Computed values

| Compound | Symmetry | Case | Theory | Remark | Total spin moment m_s of the cell [μB] | Maximum local spin moment [μB] |
|---|---|---|---|---|---|---|
| BN | I-4m2 | neutral B vacancy, under -2% of biaxial strain in the (001) plane, 32-atom cell | r2SCAN meta-GGA | - | 3 | 0.260 |
| 6H-SiC | P63mc | neutral Cu interstitial (Cu_{i}), 48 atoms/cell | DFT (PBE) | doubtful | 0.248 | 0.012 |
| ordered W0.5Mo0.5SeTe | P-6m2 | Te-site Bi (Bi_{Te}), 12.5% Bi doping, +1.2% biaxial strain in the (0001) plane | PBE+D3(BJ) | doubtful: the moment doesn't fit the electron count, so bands are partly filled on this k-mesh | 0.739 | 0.096 |
| TiSe2O6 | P21/c | Ti-site Sb (Sb_{Ti}), 1 of 4 replaced | DFT (PBEsol) | - | 1 | 0.207 |
| MgS | P63mc | Cu substituting for Mg (site 1 of 2), 1 in 16 | r2SCAN meta-GGA | - | 1 | 0.456 |
| GeSiO4 | C2 | Al substituting for Si, 12.5% Al | r2SCAN+D3(BJ)-ATM | - | 1 | 0.235 |
| InFe3O6 | R3 | neutral Fe vacancy (site 2 of 3), 40-atom cell | PBE+U | - | 22 | 4.159 |
| CuAu-type In0.5Ga0.5P | - | neutral P-site vacancy (V_{P}), 32 atoms/cell | DFT (PBEsol) | doubtful: the moment doesn't fit the electron count, so bands are partly filled on this k-mesh | 0.565 | 0.141 |
| GeSb2Se4 | - | Se-site Bi (Bi_{Se}) (next to 3 Ge) in a sheet, 1 of 16 replaced | DFT (PBEsol) | doubtful: the moment doesn't fit the electron count, so bands are partly filled on this k-mesh | 0.554 | 0.036 |
| Ba2HfZrO6 | P4/mmm | K substituting for Ba, 12.5% K | DFT (PBEsol) | doubtful | 0.450 | 0.025 |
| ordered TaBr2.5Cl1.5 | Cm | neutral Br-site vacancy (V_{Br}) (site 2 of 3), 30 atoms/cell | optB88-vdW | - | 0.997 | 0.322 |
| VAlO3 | R3c | vanadium-site Sn (Sn_{V}), 1 of 8 replaced | DFT (PBE) | - | 15 | 1.988 |
| ordered Cd0.5Zn0.5S0.5Se0.5 | Pmm2 | neutral Zn-site vacancy (V_{Zn}), 32 atoms/cell | DFT (PBE) | doubtful | 0.350 | 0.027 |
| HfSn3S8 | R-3m | Bi substituting for S (next to 3 Sn), 1 in 32 | DFT (PBE) | doubtful | 0.470 | 0.026 |
| ordered In0.5Al0.5P | P-4m2 | In-site Pb (Pb_{In}), 1 of 8 replaced | HSE06 hybrid DFT | doubtful | 0.500 | 0.053 |
| 2H beta-GaSe | - | neutral Ga on the Se site (Ga_{Se}), 32 atoms/cell | r2SCAN meta-GGA | doubtful: the moment doesn't fit the electron count, so bands are partly filled on this k-mesh | 0.778 | 0.124 |
| KLaTi2O6 | Cm | neutral O-site vacancy (V_{O}) (site 1 of 4), 30 atoms/cell | DFT (PBE) | doubtful: the moment doesn't fit the electron count, so bands are partly filled on this k-mesh | 1.501 | 0.343 |
| GaAl5P6 | Pm | P-site Se (Se_{P}) (site 6 of 6), 1 of 12 replaced | DFT (PBEsol) | doubtful | 0.337 | 0.007 |
| Ca3SnSe4 | Pmmm | neutral Sn on the Se site (Sn_{Se}) (site 3 of 3), 32 atoms/cell | DFT (PBEsol) | doubtful: the moment doesn't fit the electron count, so bands are partly filled on this k-mesh | 1.333 | 0.345 |
| CdZn2O3 | Cm | Zn-site Mn (Mn_{Zn}) (site 4 of 4), 25% Mn-doped | r2SCAN meta-GGA | - | 4.959 | 4.392 |
| ordered Mg0.2Zn0.8O | R3m | neutral Zn-site vacancy (V_{Zn}) (site 2 of 4), 30 atoms/cell | DFT-LDA | doubtful: the moment doesn't fit the electron count, so bands are partly filled on this k-mesh | 1.89 | 0.378 |
| VBrCl | Cm | S substituting for Br, 1 in 12 | vdW-DF2 | - | 0.997 | 2.751 |
| CdCl2 | - | Cd-site In (In_{Cd}) in a sheet, 25% In-doped | PBE+D3(BJ) | doubtful: the moment doesn't fit the electron count, so bands are partly filled on this k-mesh | 0.875 | 0.275 |
| Ta2O5 | Cmmm | neutral O vacancy (site 1 of 3), under -1% of biaxial strain in the (001) plane, 28-atom cell | DFT-LDA | doubtful: the moment doesn't fit the electron count, so bands are partly filled on this k-mesh | 1.163 | 0.104 |